First-principles data

formula, symmetry, case, method, remark, surface energy [J/m²]
(001)-oriented Sc4O5 surface, No. 87, slab thickness = 4.3 Å, DFT-r2SCAN, -, 1.0
Cu2ZnSiSSe3, Cm, "(010) surface, 11.5 Å film", DFT (LDA), doubtful: it includes the strain energy of another functional's geometry, 0.7
(101)-oriented MoSi2-type OsAl2 surface, -, slab thickness = 8.9 Å, DFT-PBEsol, -, 2.7
Ta8W, I4/mmm, "(100) surface, 14.7 Å film", PET-OMAD-S (machine-learned potential), -, 2.7
(101)-oriented RhAuIn4 surface, No. 123, slab thickness = 7.4 Å, r2SCAN+SOC, doubtful: it includes the strain energy of another functional's geometry, 0.8
(101)-oriented Cr3B2 surface, No. 127, slab thickness = 8.9 Å, DFT (LDA), doubtful: it includes the strain energy of another functional's geometry, 4.2
(110)-oriented Hf4ZrC2N3 surface, No. 12, slab thickness = 9.1 Å, DFT-PBEsol, -, 3.4
TaTi2O6, P42/mnm, "(001) surface, 13.4 Å film", SevenNet-l3i5 (machine-learned potential), -, 1.2